At the r2SCAN+rVV10 level, the W_2 cluster on OH/H-terminated Si(100)-(2×1) (one OH and one H per dimer, all OH on the same side of the dimer row) (lowest-energy motif found, surface reactions not excluded) (remark: this method missed its lab check; may include a change of the surface itself; an atom lies within the surface; the lowest form lies wholly beneath the top layer; it reacts with the surface, and a lower structure may well be missing) shows a binding energy per atom against isolated adatoms (positive if bound) of 0.25 eV.
According to r2SCAN with half a core hole, an O atom (neighbours Zn at 1.97 Å (which has 4 O), Zn at 1.99 Å (4 O), In at 2.11 Å (5 O), In at 2.23 Å (6 O)) in indium zinc oxide (amorphous, 1 In per 2 Zn) (melt-quench model no. 6, without defects, 1 eV smearing, energy calibration from the experimental ZnO peak position) (remark: such values missed their lab check; a learned potential made the glass) has an onset of the O K-edge absorption (where the cross-section reaches 0.25 Mb) of 531.68 eV, a centroid of the O K-edge absorption (over 528 to 548 eV) of 538.62 eV, a peak energy of the O K-edge absorption (1st of 4 peaks) of 535.1 eV, a peak energy of the O K-edge absorption (2nd of 4 peaks) of 537.5 eV, a peak energy of the O K-edge absorption (3rd of 4 peaks) of 539.5 eV and a peak energy of the O K-edge absorption (4th of 4 peaks) of 544.4 eV.
At the r2SCAN molecular dynamics level, the recoil ejection of F from the surface of initially bare Ge(100), with buckled dimers (p(2×2)), then modified (added F: 9.4 per nm²) (kick along the outward normal to the F atom, which has 1 F-Ge bond to the surface and is outermost, 1.28 nm² cell at 0 K, one trajectory after a recoil of 5.41 eV) shows a force pulling the F back (at 7.73 fs) of 3.93 eV/Å, a force pulling the F back (at 17.74 fs) of 2.70 eV/Å, a force pulling the F back (at 31.65 fs) of 1.11 eV/Å, a force pulling the F back (at 46.77 fs) of 0.58 eV/Å and a force pulling the F back (at 69.65 fs) of 0.24 eV/Å.
According to r2SCAN, the point defect Mn_{V} in divanadium nitride (#162) (chemical potentials bounded by the elemental phases or spontaneous vacancy formation, competing compounds not considered) (remark: not checked against measurements) has a solution energy (V-rich, Mn from bulk Mn) of 1.22 eV and a solution energy (N-rich, Mn from bulk Mn) of -0.42 eV.
According to r2SCAN+rVV10, a shorted capacitor of polar (Pca21) HfO2 (111) between Ru(0001) electrodes (6 cation planes thick, hcp Ru strained to fit the film, abrupt single-domain model, polarization counted from cubic fluorite, with 1/2 O added and 1/2 H added for each outermost cation at its top interface, polarized toward the top interface, at the interface that the polarization points away from) (remark: not checked against measurements) has an areal density of contacts from the film's O to the electrode's Ru of 11.1 per nm², a shortest length of contacts from the film's O to the electrode's Ru of 1.98 Å, a mean length of contacts from the film's O to the electrode's Ru of 2.20 Å, an areal density of contacts from the film's Hf to the electrode's Ru of 33.4 per nm², a shortest length of contacts from the film's Hf to the electrode's Ru of 2.98 Å and a mean length of contacts from the film's Hf to the electrode's Ru of 3.44 Å.
At the r2SCAN+rVV10 on rescaled rev-vdW-DF2 geometries level, the CoSi(100) slab with one Ir atom substituted at the Co site 0.9 Å below its Co/Si-terminated surface (remark: the same calculation in rev-vdW-DF2 missed its lab check on pure metals; the slab may have a lower magnetic state) shows a segregation energy (from the like site 4.3 Å deep, negative if this site is favored) of -0.60 eV.
At the RPBE//rev-vdW-DF2 level, adsorbed SiHCl₂ on the Ni-terminated δ-phase Ni₂Si(100) slab (lattice parameters b < a < c) with a preadsorbed Cl coverage of 5.7 nm⁻² (slab area 1.05 × 10⁻¹⁴ cm² per cell) (remark: the same calculation in rev-vdW-DF2 missed its lab check on clean surfaces; the layer rearranges into a higher form than its reference, and a lower one may exist) shows a formation energy (against HCl(g), SiH4(g) and H2(g)) of -1.44 eV and a change in adsorption energy from the clean surface (positive if weaker) of 0.89 eV.
At the PBEsol level, the band of the umbrella of CH3 bonded to C (one mode per cell) at the reacting site after the step O-H* + O-Si(nPr)Cl2* → (O)2Si(nPr)Cl* + HCl (earlier: Si(nPr)Cl3 binds at O-H and loses Cl as HCl) on SiO₂ (amorphous, surface OH: 4.1 nm⁻²) (computational cell 1.5 nm² in area) (remark: such values missed their lab check in r2SCAN+rVV10; one small patch, and a learned potential made the glass; the product may have lower forms) shows a harmonic wavenumber of 1339 cm-1.